Simulation summary

formula & symmetry & system & functional & remark & result \\
\hline
a-Ga-Zn-O (cation ratio Ga:Zn = 1:5) & - & Zn atom (bonded to 4 O; 3.19 Å from the defect) at an O vacancy (charge +2; the missing O was bonded to 1 Ga and 3 Zn; nearest metals Zn at 1.8 Å, Zn at 2.1 Å, Zn at 2.3 Å, Ga at 2.5 Å and Zn at 3.2 Å) & r2SCAN & such values missed their lab check; a learned potential made the glass & quadrupole coupling C_Q of ⁶⁷Zn 35.7 MHz; field-gradient asymmetry η 0.66 \\
4H-SiC & - & P-vacancy pair (P$_{Si}$–V$_{C}$), C(k) and Si(k) sites, spin moment 0 μB in the +1 charge state and 1 μB in the 0 charge state, with the +1 state in a metastable geometry & HSE06 & - & transition level above valence band (+1/0) 2.07 eV; transition level below conduction band (+1/0) 1.07 eV \\
AlN(0001) surface with spectator H adatoms away from the reaction site & - & reaction GaCl(g) + NH2* → NH(GaHCl)* (insertion in a surface bond) at a surface Al atom, three-quarters of the surface atoms H-terminated, an adjacent Al among them, A = 1.00 nm² per cell & r²SCAN+rVV10 & not checked against measurements; other bonds change too; the surface rearranged as it relaxed & reaction energy (from the separated reactants to the product) -1.91 eV \\
β-Ga$_{2}$O$_{3}$ & - & Fe-N pair (Fe$_{Ga}$–N$_{O}$), charge +1, spin 5/2, on the Ga site with 6 O at a mean 2.00 Å and the O site with 3 Ga at a mean 1.87 Å, about Cs symmetry, nucleus: O with 2 Ga at 1.83 to 1.95 Å and 1 Fe at 1.94 Å, 1.94 Å from the atom with the most spin, mean of 2 alike & r²SCAN on HSE06 geometries & in a test radical the isotropic part was over 25% off the all-electron value & isotropic ¹⁷O hyperfine coupling a -16.1 MHz; axial ¹⁷O hyperfine coupling b (A∥ = a + 2b) -2.02 MHz \\
sinoite (Si$_{2}$N$_{2}$O) & - & Ni-for-Si substitution, charge -1, spin 3/2, about C1 symmetry, nucleus: Si with 1 O at 1.63 Å and 3 N at 1.68 to 1.73 Å, 3.0 Å from the atom with the most spin & DD-PBE0 on HSE06 geometries & the isotropic part lacks core polarization & isotropic ²⁹Si hyperfine coupling a 1.51 MHz; axial ²⁹Si hyperfine coupling b (A∥ = a + 2b) -0.41 MHz \\
amorphous indium gallium zinc oxide with an atomic ratio of In:Ga:Zn = 1:2:1 & - & O atom (bonded to 2 In and 2 Zn; 3.68 Å from the defect) at interstitial H (charge -1; as a hydroxyl; nearest metals Ga at 2.3 Å, Ga at 2.4 Å, In at 2.5 Å, Ga at 2.6 Å and In at 2.9 Å) & r2SCAN & such values missed their lab check; a learned potential made the glass; metals trap two of the electrons, and in HSE06 such forms are almost never as stable as charge +1; includes a lasting rearrangement of the glass & quadrupole coupling C_Q of ¹⁷O 1.53 MHz; field-gradient asymmetry η 0.49 \\
hydroxylated (0001)-oriented α-Al$_{2}$O$_{3}$ slab with 5.1 singly coordinated and 5.1 bridging OH groups per nm² & - & Hf atom (in C9H24HfN3; bonded to 3 N, and to O of the surface) of the adsorbed product of the step O-H* + Hf(NEtMe)4 → O-Hf(NEtMe)3* + HNEtMe, adsorbate coverage of 0.73 per nm² & HSE06 ΔSCF on r²SCAN+rVV10 geometries & not checked against measurements; the product may have lower forms; less sure for a transition metal in a compound & core-level Hf 4f7/2 binding-energy shift (relative to Hf bonded to 4 N in gaseous Hf(NEtMe)4) -0.20 eV \\
reaction Ru(Cp)* → Ru(cyclo[CCHCHCHCH])* + H* on Ru(0001) & - & - & harmonic transition-state theory on r²SCAN+rVV10//rev-vdW-DF2 & the same calculation in rev-vdW-DF2 missed its lab check on barriers; an adsorbate's ring lies on the surface, and has nearly left its metal & log10 of the backward rate constant in s⁻¹ (300 °C, per site at unit coverages) 2.1 \\
short-circuited TiN(111)/Hf$_{0.5}$Zr$_{0.5}$O$_{2}$(001)/TiN(111) capacitor with a polar Pca2_1 film and N-terminated electrodes & - & 8 cation planes thick, ordered alloy, rock-salt TiN strained to fit the film, abrupt single-domain model, polarization counted from cubic fluorite, with 1/2 O added for each outermost cation at its top interface, polarized away from the top interface, at the interface that the polarization points toward & r²SCAN+rVV10 & not checked against measurements; an electrode reconstructed; the film reconstructed here & areal density of contacts from the film's Hf to the electrode's Ti 11.4 per nm²; shortest length of contacts from the film's Hf to the electrode's Ti 3.26 Å; mean length of contacts from the film's Hf to the electrode's Ti 3.56 Å \\
hexagonal Pd$_{2}$Si & P$\bar{6}$2m, No. 189 & Fe$_{2}$P structure, under uniaxial tensile stress along [10$\bar{1}$0] & r2SCAN & past the first instability in r2SCAN & volume change (at 35% tensile strain) 8.5 %; volume change (at 37.5% tensile strain) 9.7 %; volume change (at 40% tensile strain) 10.8 %; volume change (at 42.5% tensile strain) 12.1 %; volume change (at 45% tensile strain) 13.4 %; volume change (at 47.5% tensile strain) 14.9 % \\
free-standing ZrO$_{2}$ slab (parent phase: antipolar orthorhombic Pbca, orientation: (001), cation layers: 6) & - & indexed with a = 10.1 Å, b = 5.3 Å, c = 5.1 Å, no adsorbates, Al-doped in the second cation layer, 2 Al on Zr sites and 1 O vacancy per 53 Å² cell & PBEsol on r²SCAN+rVV10 geometries & not checked against measurements; includes a lasting rearrangement of the host & solution energy (taking up corundum and giving off monoclinic ZrO2) 0.507 eV per Al; change on doping in the vacuum-level step (face near the dopants minus far face) 1.02 eV \\
Rh(111) covered with a layer of atomic O & - & O areal density 14.2 atoms nm⁻² & RPBE on rescaled rev-vdW-DF2 geometries & the same calculation in rev-vdW-DF2 missed its lab check on pure metals & mean adsorption energy per O atom (O taken from gaseous H2O minus H2, negative if exothermic) 1.27 eV \\
InAlP$_{2}$ in space group P-4m2 doped to 6.8×10²⁰ cm⁻³ with Se on the P sublattice (3.12% of sites) & - & chemically ordered alloy, periodic neutral impurities, r2SCAN lattice of the undoped host, spin-orbit coupling neglected & TASK on r²SCAN geometries & the same calculation in HSE06 missed its lab check & optical effective mass along c (undoped host with as many electrons in rigid bands) 0.373 m_e; optical effective mass perpendicular to c (undoped host with as many electrons in rigid bands) 0.539 m_e \\
Fe monomer at a close-packed step on V(110) & - & - & PBEsol & the adatom is metastable, as it's lower once it enters or rearranges the surface; functionals disagree on its spin & distance to the nearest V atom (at the step's foot) 2.09 Å; Bader charge (at the step's foot) -0.78 e; magnitude of its Hirshfeld spin moment (at the step's foot) 0.04 μB \\
amorphous GeS2 & - & reaction S-S + HBr → S-Br + H-S of one molecule with one S-S bond, at one 2.06 Å bond picked for a low transition state, with the attacked S bonded to 1 S and 1 Ge, and the leaving S to 2 S at an angle of 107° to the bond & r²SCAN+rVV10 & a learned potential made the glass; the highest of 3 saddles; a higher saddle may lie on the way & theoretical gap of the cell at Γ (at the transition state) 1.84 eV \\
anatase TiO$_{2}$ & I4$_{1}$/amd, No. 141 & Co-for-Ti substitution, charge +1, spin 1, about Cs symmetry, nucleus: O with 1 Co at 1.90 Å and 2 Ti at 1.92 to 1.98 Å, 1.9 Å from the atom with the most spin, mean of 2 alike & DD-PBE0 on HSE06 geometries & a lower, rearranged state exists & isotropic ¹⁷O hyperfine coupling a -1.88 MHz; axial ¹⁷O hyperfine coupling b (A∥ = a + 2b) 1.81 MHz; quadrupole coupling eQVzz/h of ¹⁷O -5.47 MHz; net spin on the atom (in its Voronoi cell) -0.017 electrons \\
amorphous indium gallium zinc oxide with an atomic ratio of In:Ga:Zn = 4:1:1 & - & Ga atom (with a share of the trapped electrons; neighbours O at 1.86, 1.91 and 1.96 Å; nearest metal In at 2.78 Å; 4.8 Å from the defect) at an O vacancy holding one H (charge -1; as H on metal; the missing O was bonded to 3 In; nearest metals In at 2.0 Å, In at 2.1 Å, In at 2.3 Å, In at 3.1 Å and In at 3.3 Å) & r2SCAN & such values missed their lab check; a learned potential made the glass; metals trap two of the electrons, and in HSE06 such forms are almost never as stable as charge +1; includes a lasting rearrangement of the glass & quadrupole coupling C_Q of ⁷¹Ga 16.4 MHz; field-gradient asymmetry η 0.61 \\
Ga interstitial in a-TiN & - & largest interstitial voids as initial sites, relaxed, arithmetic mean over sites & RPBE on r²SCAN geometries & the same calculation in r2SCAN missed its lab check; a learned potential made the glass; a lower path may be missing; other atoms move most in some hops; an estimate, as the glass settled further at some sites; the glass settled further at some sites; single hops understate the barrier to diffusion & solution energy at the easiest hop's saddle (against bulk Ga) 3.02 eV \\
Si–N bond cleavage by aqueous H$_{2}$PO$_{4}$⁻ in the silicon nitride cluster model Si(NH$_{2}$)$_{2}$(OH)-N(SiH$_{3}$)$_{2}$ & - & 3 additional explicit H₂O, etchant at 1 mol L⁻¹, associative reaction path & ωB97M-V/SMD//B3LYP-D4 & this method missed its lab check; the change with temperature is unreliable; ωB97M-V's Si-N barriers are far below those from measured etch rates & Gibbs energy barrier at 80 °C (largest rise from the reactants or any minimum reached first) 46.2 kJ/mol; log10 of the Eyring rate per bond in s⁻¹ (80 °C, 1 mol/L of etchant) 6.0; Gibbs energy barrier at 160 °C (largest rise from the reactants or any minimum reached first) 63.8 kJ/mol; log10 of the Eyring rate per bond in s⁻¹ (160 °C, 1 mol/L of etchant) 5.3 \\
clean Mo(110) surface & - & band of the C-C stretch of CH bonded to two C and Co (mixed with the bend of CH bonded to two C and Co; the higher in wavenumber of 2 such; 2 modes per cell) at the reacting site after the step CoCp(CO)2 → Co(C5H5)(CO)* + CO*, simulation cell of 1.1 nm² & r²SCAN+rVV10 & not checked against measurements; the product may have lower forms & infrared intensity (per cell, field normal to the surface) 0.6 km/mol \\
the reaction WOCl4* + H* → WOCl3* + HCl* on Si-terminated tetragonal WSi2(112) precovered with 7.2 H per nm² & - & 1.24 nm² cell & optB88-vdW//rev-vdW-DF2 & the same calculation in rev-vdW-DF2 missed its lab check on clean surfaces' barriers; the barrier may be too high, as the path starts above the reactants' lowest state; the layer rearranges into a higher form than its reference, and a lower one may exist; the clean surface's value is doubtful; the barrier may be too low, as DFT didn't follow the whole path; the clean surface was searched harder than the layer; DFT didn't follow the whole path; further bonds break past the saddle & energy of the transition state less that on the clean surface, both relative to the gas 1.17 eV \\
initially bare GaN(10-10), after adsorbing 6.1 H per nm² & - & reaction H(g) → H(surface), 0.99 nm² cell & r²SCAN+rVV10 & not checked against measurements & mean reaction energy (from zero up to this coverage) -3.31 eV \\
a-In-Ga-O (cation ratio In:Ga = 1:1) & - & Ga atom (bonded to 4 O; to 5 O without the defect; 2.28 Å from the defect) at interstitial H (charge -1; as a hydroxyl; nearest metals Ga at 2.3 Å, Ga at 2.6 Å, In at 2.6 Å, Ga at 2.6 Å and In at 2.7 Å) & LAK on r²SCAN geometries & such values missed their lab check; a learned potential made the glass; metals trap two of the electrons, and in HSE06 such forms are almost never as stable as charge +1; includes a lasting rearrangement of the glass & quadrupole coupling C_Q of ⁷¹Ga 27.1 MHz \\
decomposition of adsorbed AlCl₃ to adsorbed AlCl₂ and adsorbed Cl on aluminum-terminated RuAl(100) with 14.9 preadsorbed aluminum atoms per square nanometer & - & supercell area of 1.07 nm² & harmonic transition-state theory on r²SCAN+rVV10//rev-vdW-DF2 & the same calculation in rev-vdW-DF2 missed its lab check on clean surfaces' barriers; the layer is metastable; may be too fast, as any rise to the separated fragments isn't counted & log10 of the forward rate constant in s⁻¹ (200 °C) 8.2; log10 of the forward rate constant in s⁻¹ (300 °C) 9.1; log10 of the forward rate constant in s⁻¹ (400 °C) 9.7; log10 of the reaction probability per collision from the gas (300 °C) 0.0 \\
C on a Si site at the Si-terminated NiSi$_{2}$(111)/Ti-terminated TiN(111) coincidence interface & - & solute replacing the most open Si atom, one per 0.88 nm², 7:12 surface-cell coincidence, 10.9° rotation, strain on TiN -2.8% and -2.8% & r2SCAN & not checked against measurements; an idealized interface, with no sites tried inside the TiN & segregation energy from its most stable form, off the lattice sites beside an empty Si site, in bulk NiSi2 (negative if bound) -0.83 eV \\
NbN & Fm-3m & in shear on (001) along [100], other stresses relaxed & RPBE & in r2SCAN the structure is unstable, or nearly so, even before it's strained & true shear stress (at 1.4% shear strain) 0.91 GPa; true shear stress (at 3.5% shear strain) 2.53 GPa; true shear stress (at 7% shear strain) 5.12 GPa; true shear stress (at 8.8% shear strain) 6.08 GPa; true shear stress (at 10.5% shear strain) 6.88 GPa; true shear stress (at 11.3% shear strain) 7.00 GPa \\
amorphous indium gallium zinc oxide with an atomic ratio of In:Ga:Zn = 1:3:6 & - & O atom (bonded to 1 Ga and 3 Zn at 1.84 to 2.35 Å), non-defective cell, melt-quench realization 5 & HSE06 on r²SCAN geometries & such values missed their lab check; a learned potential made the glass; the sign means little, as η is near 1 & quadrupole coupling C_Q of ¹⁷O -2.77 MHz \\
Zr at the Rh(111)/TaN(0001) coincidence interface with Ta-terminated WC-type TaN & - & solute coverage 1 atom per 1.00 nm², 16:13 coincidence cell, 13.9° rotation, TaN strained 1.5% and 1.5% & RPBE & the same calculation in r2SCAN missed its lab check; an idealized interface, with no sites tried inside the TaN; the conductor would break within itself first & Rice-Wang change in the work of separation per solute atom (negative if embrittling) (solute on the Rh fracture surface) -0.21 eV \\
AlClI* → AlCl* + I* on Al/Cu-terminated θ-CuAl$_{2}$(101) & - & - & rev-vdW-DF2 & - & Al-I distance in the transition state (breaking bond) 3.31 Å; magnitude of the transition state's imaginary frequency (rigid slab) 49 cm-1; net Bader charge on the adsorbate in the transition state -0.18 e; zero-point correction to the forward barrier -0.01 eV \\
ligand exchange reaction [Fe(C$_{3}$H$_{4}$N$_{2}$)(H$_{2}$O)$_{5}$]²⁺ + C$_{3}$H$_{4}$N$_{2}$ → [Fe(C$_{3}$H$_{4}$N$_{2}$)$_{2}$(H$_{2}$O)$_{4}$]²⁺ + H$_{2}$O in water & - & ligand, in any protonation state: pyrazole & PBE0-D3(BJ)/SMD//B3LYP-D4 with 12 explicit outer waters & the same calculation in ωB97M-V/SMD missed its lab check; the method's mean absolute error on like measurements is 3.3 log units & log10 of the binding constant at 25 °C -0.4 \\
free-standing ($\bar{1}$11) slab of monoclinic (P21/c) HfO$_{2}$ with 6 cation layers & - & 2×1 lateral cell (87 Å²), no adsorbates, 2 substitutional La at Hf sites and 1 V_O, dopants in the subsurface cation layer & r²SCAN+rVV10 & not checked against measurements & mean change on doping in the bond vectors of cation layer 1 (counted from the face near the dopants) 0.19 Å; mean change on doping in the bond vectors of cation layer 2 (counted from the face near the dopants) 0.30 Å; mean change on doping in the bond vectors of cation layer 3 (counted from the face near the dopants) 0.09 Å; mean change on doping in the bond vectors of cation layer 4 (counted from the face near the dopants) 0.03 Å; mean change on doping in the bond vectors of cation layer 5 (counted from the face near the dopants) 0.01 Å; mean change on doping in the bond vectors of cation layer 6 (counted from the face near the dopants) 0.01 Å \\
tetragonal TaAs & I4$_{1}$md, No. 109 & freestanding 2.93-nm-thick (001)-oriented thin film, asymmetric slab of 20 atomic layers, Ta-terminated top surface & r2SCAN & magnetic here, unlike the bulk, perhaps spuriously & density of states at the Fermi level 0.229 states/(eV atom) \\